CaCo2N2(10-11) surface [No. 164] | r2SCAN meta-GGA | E_surf 1.04 J m⁻²